* IrC4N2H4Br2 [Cmmm]: r2SCAN+rVV10 (remark: doubtful) unit-cell parameter c 3.716 angstrom
* HfSSe [P6_3mc], uniaxially strained by +0.75% along [1-100]: r2SCAN+rVV10 unit-cell parameter c 12.20 angstrom, ρ 6.653 g/cc, average distance from each atom to its closest neighbor 2.581 angstrom, min. Se–1NN distance 2.666 angstrom, maximum first-shell bond length around selenium 2.674 angstrom, mean ε_trans -0.146 %
* La5InSe4 [I4/m], uniaxially strained by +1% along [110]: r2SCAN unit-cell parameter c 6.190 angstrom, ρ 6.210 g/cc, average distance from each atom to its closest neighbor 3.082 angstrom, min. La–1NN distance 3.073 angstrom, maximum first-shell bond length around lanthanum 3.177 angstrom, mean ε_trans -0.274 %
* AgCuAu3Sn3 [P3m1], (10-10) plane strained biaxially by +1.5%: r2SCAN unit-cell parameter c 11.12 angstrom, ρ 10.88 g/cc, average distance from each atom to its closest neighbor 2.734 angstrom, min. Ag–1NN distance 2.805 angstrom, maximum first-shell bond length around silver 2.823 angstrom, strain component in the direction normal to (10-10) -2.341 %